Relaxed structures from a DFT study of interstitial O near the interface of monoclinic HfO2(001) on amorphous SiO2

They can include metastable forms and reference structures, such as a clean host or a free molecule. Learned potentials proposed many of the starting structures, and made any amorphous part.

A periodic cell (Hf100O357Si78), relaxed in HSE06:
535
Lattice="11.5873 11.5557 0 -11.3424 11.5557 0 0 0 26.6217" pbc="T T T"
O -0.962 1.865 0.108
O 0.527 4.101 0.088
O 2.88 8.627 0.127
O -3.517 8.826 0.096
O 7.994 8.914 0.136
O -8.023 11.295 0.09
O 3.445 11.317 0.079
O -0.84 13.384 0.113
O 0.658 15.633 0.07
O 3.009 20.186 0.097
O 1.215 6.741 0.229
O 1.301 18.297 0.223
O 6.44 6.582 0.277
O -5.254 15.535 0.279
O 6.279 15.69 0.313
O -1.838 5.302 0.536
O 0.59 9.316 0.517
O -8.577 13.826 0.522
O 2.915 13.85 0.514
O -1.719 16.883 0.524
O 0.727 20.873 0.504
O -3.889 11.824 0.621
Hf -5.776 11.392 0.664
Hf 5.684 11.372 0.676
O 7.573 11.791 0.666
O -6.018 7.002 0.776
Hf -1.473 9.038 0.976
Hf 3.654 18.325 0.964
Hf -1.321 20.589 0.969
Hf 3.284 6.709 1.093
Hf 0.778 2.226 1.241
O 5.372 6.685 1.243
Hf 0.911 13.795 1.226
Hf -3.705 16.138 1.189
Hf -3.72 4.486 1.26
Hf 9.252 12.349 1.412
Hf -2.245 12.411 1.418
Hf -6.672 14.693 1.386
Hf 4.846 14.733 1.392
Hf 0.073 5.571 1.61
Hf -9.055 10.09 1.558
Hf 2.418 10.112 1.561
Hf 0.237 17.15 1.594
O 3.469 4.79 1.746
Hf -4.647 7.989 1.671
Hf 6.912 7.977 1.711
O 5.797 9.646 1.825
O -10.145 11.869 1.796
O 1.324 11.874 1.78
O 8.437 14.245 1.816
O -3.054 14.322 1.793
O 3.742 16.444 1.766
O -5.618 9.722 1.883
O -0.837 7.362 2.011
O -0.717 18.924 2.019
O -1.351 10.723 2.393
O 10.129 10.69 2.409
O -5.888 12.994 2.365
O 5.6 13.005 2.376
O -3.716 6.175 2.469
O 1.034 15.334 2.549
O 0.875 3.777 2.572
O 3.288 8.338 2.592
O -8.176 8.354 2.574
O -3.552 17.704 2.58
O -0.646 1.737 2.749
O -2.85 8.687 2.715
O 8.613 8.674 2.727
O -0.519 13.314 2.74
O 1.714 6.288 2.767
O -7.613 10.953 2.795
O 3.879 10.964 2.769
O -5.089 15.618 2.8
O 6.429 15.58 2.831
O 1.811 17.829 2.817
O -1.144 5.128 3.247
O 3.666 14.403 3.232
O 1.255 9.742 3.271
O 8.294 12.133 3.301
O -3.203 12.16 3.287
O -7.806 14.389 3.281
O -0.973 16.696 3.268
O 1.367 21.286 3.273
O -5.564 7.587 3.498
O 5.982 7.642 3.586
Hf 2.614 4.588 3.711
Hf -1.984 6.991 3.717
Hf -6.625 9.345 3.749
Hf 4.859 9.338 3.745
Hf -11.12 11.55 3.664
Hf 0.334 11.564 3.65
Hf 7.267 13.847 3.691
Hf -4.206 13.904 3.663
Hf 2.744 16.171 3.696
Hf -1.845 18.521 3.736
Hf 4.099 12.605 4.034
Hf -2.804 10.333 4.085
Hf 8.675 10.313 4.108
Hf -7.363 12.587 4.053
Hf 1.895 19.485 4.138
Hf -0.613 3.342 4.177
Hf -5.149 5.692 4.182
Hf 1.768 7.942 4.151
Hf -0.483 14.915 4.163
Hf -5.019 17.264 4.186
O 4.306 5.435 4.441
O -4.809 10.051 4.448
O 6.656 10.102 4.423
O -9.406 12.332 4.43
O 2.062 12.343 4.409
O -2.614 3.05 4.513
O -2.49 14.619 4.505
O 4.445 16.95 4.481
O -0.237 7.561 4.565
O -0.105 19.12 4.582
O -0.921 10.559 5.037
O -5.471 12.891 5.033
O 5.987 12.883 5.044
O 1.304 3.628 5.12
O -3.247 5.941 5.123
O 10.553 10.559 5.06
O 1.432 15.194 5.106
O -7.817 8.252 5.164
O 3.644 8.256 5.165
O -3.112 17.496 5.171
O -0.313 1.473 5.345
O 4.382 10.721 5.344
O -0.186 13.024 5.334
O 2.05 6.077 5.398
O -2.512 8.393 5.367
O -7.079 10.72 5.355
O -4.741 15.349 5.37
O 6.727 15.343 5.391
O 2.191 17.632 5.417
O -2.386 19.952 5.376
O 1.363 8.978 5.921
O -3.179 11.302 5.922
O 8.287 11.296 5.937
O -7.743 13.576 5.928
O 3.721 13.6 5.904
O 1.493 20.53 5.927
O -0.969 4.384 5.966
O -0.84 15.928 5.976
O -5.508 6.595 6.055
O 5.952 6.567 6.082
Hf 1.597 1.734 6.296
Hf -0.617 8.626 6.341
Hf -5.175 10.968 6.295
Hf 6.285 10.972 6.291
Hf 1.719 13.297 6.282
Hf -2.861 15.621 6.349
Hf -0.484 20.18 6.348
Hf -2.986 4.061 6.353
Hf 3.926 6.362 6.368
Hf 4.052 17.915 6.378
Hf 3.113 9.662 6.747
Hf -1.436 11.981 6.71
Hf 10.03 11.978 6.723
Hf -6.019 14.309 6.713
Hf 5.441 14.312 6.721
Hf 0.771 5.067 6.795
Hf -3.765 7.353 6.793
Hf -8.354 9.655 6.752
Hf 0.898 16.623 6.794
Hf -3.64 18.904 6.801
O 2.138 11.448 7.04
O 4.34 4.523 7.115
O -4.75 9.128 7.099
O 6.701 9.122 7.081
O -9.329 11.44 7.051
O -2.375 13.792 7.129
O 9.091 13.795 7.135
O 4.488 16.091 7.142
O -0.152 6.86 7.234
O -0.026 18.413 7.242
O -0.586 10.282 7.64
O 1.649 3.355 7.722
O -5.132 12.606 7.658
O 6.332 12.607 7.66
O 1.775 14.911 7.715
O -0.463 21.834 7.655
O -2.893 5.659 7.774
O -7.462 7.959 7.77
O 4 7.959 7.765
O -2.767 17.207 7.794
O -6.676 10.521 7.935
O 4.784 10.524 7.929
O 0.227 12.847 7.946
O 0.106 1.289 7.955
O 2.448 5.92 8.031
O -2.11 8.197 8.029
O -4.325 15.184 7.985
O 7.145 15.183 7.996
O 2.574 17.473 8.042
O -1.988 19.749 8.033
O 2.011 9.305 8.506
O -2.514 11.64 8.516
O 8.956 11.643 8.527
O -7.049 13.995 8.544
O 4.406 13.99 8.54
O 2.135 20.856 8.514
O -0.308 4.711 8.623
O -0.179 16.267 8.627
O -4.796 7.039 8.681
O 6.676 7.045 8.689
Hf -5.796 8.81 8.941
Hf 5.668 8.809 8.935
Hf -10.373 11.111 8.882
Hf 1.09 11.116 8.872
Hf -3.431 13.43 8.897
Hf 8.035 13.43 8.905
Hf 3.323 4.207 8.966
Hf 3.447 15.764 8.974
Hf -1.234 6.515 9.068
Hf -1.109 18.069 9.072
Hf -6.638 12.155 9.285
Hf 4.826 12.154 9.286
Hf 0.161 2.895 9.379
Hf -4.364 5.21 9.44
Hf -2.086 9.835 9.357
Hf 9.382 9.831 9.362
Hf 0.283 14.45 9.374
Hf -4.239 16.765 9.439
Hf 2.491 7.556 9.45
Hf 2.616 19.109 9.458
O -4.072 9.541 9.726
O 7.39 9.55 9.716
O -8.634 11.818 9.667
O 2.829 11.817 9.663
O -6.249 16.46 9.847
O -1.827 2.442 9.871
O 0.528 7.106 9.919
O -1.705 13.998 9.865
O 5.219 16.451 9.862
O 0.654 18.659 9.927
O -0.208 10.136 10.198
O -0.082 21.689 10.209
O 2.024 3.182 10.308
O -4.753 12.401 10.252
O 6.71 12.401 10.255
O 2.145 14.737 10.306
O -2.501 5.38 10.4
O -7.036 7.739 10.393
O 4.426 7.741 10.385
O -2.378 16.941 10.412
O -6.324 10.23 10.514
O 5.139 10.231 10.509
O 0.589 12.549 10.546
O -4.005 14.85 10.527
O 7.461 14.849 10.533
O 0.467 0.993 10.552
O 2.832 5.603 10.629
O 2.959 17.157 10.637
O -1.77 7.916 10.726
O -1.647 19.476 10.726
O 2.111 8.833 11.104
O 8.972 10.947 11.141
O -2.494 10.952 11.135
O -7.023 13.173 11.07
O 4.441 13.178 11.067
O 2.237 20.388 11.111
O -0.211 3.869 11.256
O -0.088 15.42 11.255
O -4.749 6.118 11.515
Hf -9.02 12.766 11.529
Hf 2.444 12.766 11.525
O -4.63 17.669 11.512
Hf -2.247 3.626 11.589
Hf 4.708 5.925 11.618
Hf -4.402 10.458 11.602
Hf 7.062 10.457 11.599
Hf -2.123 15.18 11.587
Hf 4.833 17.479 11.628
Hf 0.116 8.249 11.708
Hf 0.241 19.805 11.711
Hf -0.708 11.532 11.83
Hf 10.757 11.53 11.836
Hf -5.212 13.755 11.79
Hf 6.252 13.755 11.795
Hf -7.608 9.464 11.901
Hf 3.854 9.466 11.894
Hf 1.556 4.592 12.03
Hf 1.678 16.146 12.03
O -8.443 11.138 12.343
O 3.021 11.139 12.34
Hf -3.054 7.029 12.385
O -3.941 8.758 12.37
O 7.517 8.75 12.359
Hf -2.931 18.58 12.377
O -6.334 15.413 12.479
O 5.133 15.413 12.49
O 1.462 6.871 12.57
O 1.587 18.426 12.574
O -0.45 9.835 12.706
O -0.327 21.389 12.713
O 2.543 2.89 12.848
O -1.709 13.203 12.796
O 9.757 13.203 12.798
O 2.664 14.445 12.845
O -4.139 12.226 12.876
O 7.326 12.226 12.877
O -7.458 7.702 12.998
O 4.006 7.705 12.99
O -3.729 14.625 13.037
O 7.737 14.625 13.041
O -2.116 4.941 13.089
O -6.008 10.508 13.085
O 5.456 10.508 13.082
O -1.993 16.491 13.09
O -0.983 7.068 13.174
O -10.652 12.204 13.155
O 0.81 12.204 13.153
O -0.858 18.618 13.165
O 3.287 5.388 13.263
O 3.41 16.941 13.271
Si -7.342 14.665 13.538
Si 4.119 14.664 13.542
Si 2.718 6.88 13.583
O -6.561 13.158 13.599
O 4.902 13.156 13.597
Si -3.096 13.259 13.643
Si 8.369 13.258 13.645
O 0.596 16.33 13.649
Si 2.84 18.433 13.589
O 0.473 4.778 13.651
Si -0.878 5.58 13.936
Si -0.754 17.133 13.931
Si -6.31 11.61 14.233
Si 5.153 11.609 14.231
O 1.602 9.819 14.264
O 1.725 21.372 14.268
O -3.406 6.924 14.361
O -3.268 18.48 14.356
Si -10.643 11.273 14.467
Si 0.82 11.274 14.465
O -7.434 15.084 15.049
O 2.309 7.403 15.059
O -0.683 11.006 15.062
O 10.783 11.009 15.061
O -7.545 11.057 15.071
O 3.919 11.056 15.069
O 4.016 15.069 15.056
O 2.428 18.955 15.066
O -3.148 13.236 15.265
O 8.317 13.234 15.267
O -5.208 11.805 15.384
O 6.254 11.808 15.382
O -1.053 5.381 15.536
Si 1.617 8.794 15.531
O -0.924 16.937 15.53
Si 1.738 20.347 15.536
O -2.497 9.086 15.565
O 8.966 9.093 15.561
O -9.836 11.952 15.718
O 1.628 11.955 15.716
Si -3.252 7.648 15.773
Si -3.117 19.204 15.769
O 0.074 8.633 15.951
Si -1.11 9.754 16.011
O 0.194 20.193 15.957
Si -0.989 21.316 16.011
Si -4.453 12.939 16.233
Si 7.009 12.941 16.232
Si -8.568 11.119 16.3
Si 2.896 11.123 16.298
O 6.768 7.847 16.412
O -4.707 7.865 16.417
O -5.346 14.289 16.443
O 6.12 14.296 16.437
Si -6.737 15.136 16.489
Si 4.726 15.137 16.49
O -9.006 9.59 16.676
O 2.455 9.594 16.674
O 4.777 5.153 16.792
O 4.887 16.713 16.781
O -2.47 6.855 16.979
O -2.32 18.424 16.976
Si -1.228 5.832 17.074
Si -1.087 17.39 17.067
O -1.225 10.296 17.511
O 10.236 10.309 17.508
O -7.824 14.516 17.496
O 3.652 14.519 17.513
O 0.112 6.575 17.588
O 4.562 7.71 17.632
O -7.937 11.871 17.566
O 3.53 11.875 17.564
O 0.266 18.114 17.579
O -6.896 7.704 17.667
O -4.129 12.324 17.69
O 7.325 12.328 17.691
Si -5.387 8.312 17.794
Si 6.073 8.31 17.775
Si 4.174 6.157 17.916
O -5.151 9.896 17.895
O 6.319 9.894 17.865
Si 4.314 17.701 17.935
O 2.59 6.007 18.072
O 2.736 17.548 18.131
O -1.45 4.655 18.209
O -1.318 16.207 18.191
Si -8.274 13.244 18.364
Si 3.2 13.243 18.371
O 1.496 1.705 18.692
Si -4.426 11.083 18.719
Si 7.032 11.076 18.707
O 1.627 13.262 18.698
Si 1.186 6.366 18.764
Si 1.314 17.915 18.782
Si -1.395 10.573 19.076
Si 10.063 10.58 19.073
O -4.813 7.679 19.186
O 6.627 7.685 19.178
O 4.904 5.688 19.274
O 5.089 17.208 19.262
O -2.991 10.687 19.374
O 8.466 10.686 19.367
O -0.592 11.918 19.44
O 10.861 11.926 19.444
O 1.334 7.705 19.635
O 1.443 19.259 19.648
Si -0.753 4.367 19.677
O 0.656 5.166 19.707
O -7.371 13.289 19.682
O 4.102 13.279 19.692
Si -0.64 15.915 19.666
O 0.764 16.721 19.72
Si 0.385 1.46 19.847
Si 0.511 13.014 19.848
O -0.71 9.378 19.933
O -5.498 11.412 19.876
O 5.95 11.381 19.863
O -0.594 20.939 19.927
O -0.445 2.825 19.996
O -0.326 14.375 19.988
Si -5.329 6.42 20.056
Si 6.1 6.433 20.05
O -4.092 5.438 20.323
O -4.019 16.979 20.283
Si 0.736 8.908 20.501
O -9.641 10.115 20.457
O 1.827 10.114 20.457
Si 0.848 20.47 20.506
Si 4.948 12.337 20.682
Si -6.522 12.359 20.679
O -1.672 4.859 20.916
O -1.587 16.4 20.883
O -10.154 12.547 21.195
O 1.311 12.545 21.198
Si -3.136 5.001 21.548
O -6.005 6.812 21.486
O 5.451 6.839 21.487
O -7.656 11.549 21.542
O -5.527 13.308 21.506
O 5.966 13.265 21.507
Si -3.048 16.578 21.509
Si -9.257 11.233 21.58
Si 2.206 11.23 21.583
O 3.808 11.541 21.551
O 5.359 15.74 22.002
O -6.163 15.777 22.025
O 0.567 8.467 22.055
O 7.882 15.137 22.146
O 0.667 20.044 22.061
O -3.629 15.184 22.156
Si 6.383 14.542 22.376
Si -5.126 14.584 22.385
Si 5.04 5.735 22.597
Si 5.16 17.245 22.573
O -3.052 17.802 22.59
O -3.164 6.178 22.685
O -9.725 10.605 23.02
O 1.727 10.601 23.02
O 3.672 17.362 23.123
O 3.581 5.91 23.208
Si 0.76 9.328 23.408
Si 0.884 20.897 23.416
O -5.287 17.414 23.842
O -5.456 5.838 23.856
O -0.676 9.804 23.947
O -5.311 14.025 23.903
O 6.204 14 23.901
Si -3.89 18.183 23.94
Si -4.062 6.605 23.979
O -0.537 21.404 23.967
O -4.335 8.169 24.233
O 7.202 8.182 24.262
O -1.198 12.248 24.33
O 10.265 12.295 24.334
O -0.119 2.989 24.429
O -0.137 14.549 24.435
O 1.881 16.126 24.378
O 1.735 4.812 24.46
O -3.173 10.405 24.483
O 8.307 10.448 24.507
O 1.353 8.411 24.603
O -7.859 12.989 24.571
O 3.664 12.989 24.588
Si 3.365 16.694 24.576
O 1.469 19.963 24.597
Si 3.272 5.225 24.651
O -0.767 5.474 24.774
Si -1.647 10.758 24.795
Si 9.832 10.802 24.81
O -0.526 17.096 24.779
Si -6.566 13.969 24.896
Si 4.956 13.965 24.906
O -7.222 15.431 24.942
O 4.321 15.435 24.946
Si 0.362 4.38 25.098
Si 0.486 15.896 25.079
Si -0.344 1.625 25.218
Si -0.252 13.168 25.213
O -3.087 17.529 25.176
O -3.316 6.04 25.305
Si -4.177 9.406 25.281
Si 7.324 9.428 25.306
O -5.508 10.184 25.706
O 5.97 10.188 25.704
O -10.218 12.594 25.703
O 1.258 12.647 25.67
O 3.556 17.744 25.727
Si -1.781 6.212 25.782
O 3.579 6.206 25.849
Si -1.609 17.773 25.762
O -1.292 7.707 26.025
Si -8.579 12.625 25.982
Si 2.892 12.653 25.976
O -1.187 19.289 26.008
Si 1.384 8.237 26.199
Si 1.512 19.769 26.193
O -6.2 13.301 26.348
O -1.49 10.752 26.408
O 10.004 10.803 26.428
O 5.345 13.355 26.375
